- MnSbPoO6 (space group Cc): r2SCAN+U shifted to the HSE06 gap refractive index in the long-wavelength limit 2.26, electronic part of the relative permittivity (ε_el) 5.11, RI at 589 nm 2.39, long-wavelength birefringence 0.057, double refraction for 589 nm light 0.081, threshold energy for direct absorption of 1 per micrometer 2.70 eV
- Na5FeCl8 (space group Cmmm, #65): r2SCAN+U+rVV10 shifted to the HSE06 gap RI at 589 nm (along a) 1.74, refractive index at 589 nm for light polarized along b 1.72, refractive index along the c axis at 589 nm 1.75
- Sr2CrF8 (space group C2/m, #12): r2SCAN+U average chromium spin moment with its induced spin polarisation included 2 μB
- HfZrAu4 (space group P4/mmm): DFT-r2SCAN average atomic basin volume of hafnium from Bader analysis 13.1 Å^3, average atomic basin volume of zirconium from Bader analysis 13.5 Å^3, average atomic basin volume of gold from Bader analysis 21.2 Å^3
- HfZr2InB (space group P4/mmm, #123): DFT-r2SCAN bare plasma frequency ω_pl 3.50 eV, rms electron group velocity at E_F 4.24 ×10⁵ m/s, resistivity–mean free path product (ρλ) 17.3 ×10⁻¹⁶ Ω m², lowest free-carrier plasma energy 3.46 eV, maximum plasma frequency 3.57 eV, best-axis ρλ 15.7 ×10⁻¹⁶ Ω m²
- K2CaP2O6 (space group C2/m, #12): DFT-HSE06 calculated smallest direct band-gap energy E_g,dir 7.21 eV, calculated band gap including spin-orbit coupling 6.57 eV
- SrY2Ni4Ga2 (space group C2/m, #12): DFT-r2SCAN bare plasma frequency ω_pl 3.29 eV, rms electron group velocity at E_F 3.46 ×10⁵ m/s, resistivity–mean free path product (ρλ) 18.0 ×10⁻¹⁶ Ω m², lowest free-carrier plasma energy 2.35 eV, maximum plasma frequency 4.40 eV, best-axis ρλ 11.0 ×10⁻¹⁶ Ω m²
- Sc4InBiO (space group Cmcm): DFT-r2SCAN Sc 3d orbital occupancy per atom 1.8, occupied Sc 3d band center relative to the Fermi level -2.10 eV, In 5s orbital occupancy per atom 1.3, occupied In 5s band center relative to the Fermi level -6.02 eV, In 5p orbital occupancy per atom 2.9, occupied In 5p band center relative to the Fermi level -1.83 eV
- Cu2PdSiS4 (space group I-42m, #121): DFT-r2SCAN ⟨q_Bader⟩(Cu) 0.60 e, ⟨q_Bader⟩(Pd) 0.33 e, ⟨q_Bader⟩(Si) 2.63 e, ⟨q_Bader⟩(S) -1.04 e
- Ni2CuAuZn4 (space group R-3m, #166): DFT-r2SCAN (remark: metallic, and in good metals electrons carry most of the heat) K/G 4.87, longitudinal sound velocity 4.32 km s⁻¹, transverse elastic wave velocity v_t 1.73 km s⁻¹, Debye velocity 1.96 km s⁻¹, Θ_D 250 K, amorphous limit of the lattice thermal conductivity 0.79 W/(m·K)
- Ag6NbCl12 (space group R-3, #148): r2SCAN+rVV10 Nb–Cl nearest-neighbor distance 2.37 Å, Ag–Cl nearest-neighbor distance 2.52 Å
- BaSr2In9 (space group R-3m, #166): DFT-r2SCAN shear modulus G 7.3 GPa, modulus of elasticity 20.6 GPa, lateral contraction ratio ν 0.41, D_calc 6.35 g/cm3, bulk modulus (K) 38.9 GPa, elastic anisotropy (universal index) 8.0
- Sr3Al2As4 (space group Pnnm): r2SCAN+rVV10 splitting of the top two valence bands 0.00 eV
- MnAmS3 (space group Pnma, #62): DFT-r2SCAN occupied S 3p band center relative to the Fermi level -3.37 eV
- Mg3Pd4Ga2 (space group P-3m1, #164): DFT-r2SCAN ε′(633 nm) -7.7, ε″(633 nm) 5.9
- Ba3Sn2P4 (space group P21/c): r2SCAN+rVV10 hull distance 0.0 meV/atom, energy of cohesion 4.05 eV atom⁻¹, D_calc 4.65 g/cm3, energy of formation including the spin-orbit interaction -0.964 eV atom⁻¹